Calculated properties

According to r²SCAN, LiTa3O8 [C2/c] has a bulk modulus of 120 GPa.